DFT results

DFT-r2SCAN run on tetragonal Co1 Fe1 Rh6 (space group P4/mmm, tetragonal) finished: elastic constant C11 = 344 GPa, elastic constant C12 = 203 GPa, elastic constant C13 = 199 GPa, elastic constant C33 = 345 GPa, elastic constant C44 = 167 GPa, elastic constant C66 = 169 GPa
DFT-r2SCAN run on tetragonal Co4 Pd3 (space group I4/mmm, tetragonal) finished: mean Bader effective charge Q_B of Co = 0.20 e, mean Bader effective charge Q_B of Pd = -0.26 e
DFT-r2SCAN run on hexagonal Au1 Cu1 Ta1 (space group P-6m2, hexagonal) finished: density of states at the Fermi energy including spin-orbit interaction = 0.32 per eV per atom
DFT-r2SCAN run on LaMgCo (space group Cmcm) finished: Co–Co nearest-neighbor distance = 2.26 angstrom, shortest La–Co bond length = 3.05 angstrom, shortest Mg–Co bond length = 3.11 angstrom
DFT-r2SCAN run on hexagonal Al3 Ge2 La1 (space group P63/mmc, hexagonal) finished: elastic constant C11 = 113 GPa, elastic constant C12 = 77.5 GPa, elastic constant C13 = 32.0 GPa, elastic constant C33 = 153 GPa, elastic constant C44 = 44.6 GPa
DFT-r2SCAN run on monoclinic Au1 Sn2 Sr1 (space group P21/m, monoclinic) (remark: metallic, and in good metals electrons carry most of the heat) finished: ratio of bulk modulus to shear modulus = 2.26, v_l = 3.33 km/s, transverse acoustic velocity = 1.75 km/s, mean sound velocity v_m = 1.96 km/s, Debye temp. = 193 K, minimal lattice thermal conductivity (k_min) = 0.42 W/(m·K)
r²SCAN+rVV10 run on tetragonal I1 Se8 Ta2 (space group I422, tetragonal) finished: plasma energy = 1.40 eV, root mean square (RMS) electron velocity on the Fermi surface = 4.84 ×10⁵ m/s, interconnect figure of merit ρλ = 131 ×10⁻¹⁶ Ω m², plasma frequency along the direction where it is lowest = 0.32 eV, maximum plasma frequency = 2.38 eV, product of resistivity and electron mean free path along the most favourable axis = 45.6 ×10⁻¹⁶ Ω m² [measured: plasma energy = 1.2 eV (along c)]
DFT-r2SCAN run on Y8NiSn2 (space group C2/m) finished: reflectance at 450 nm = 46 %, reflectance at 550 nm = 47 %, reflectance at 633 nm = 49 %, reflectance at 650 nm = 50 %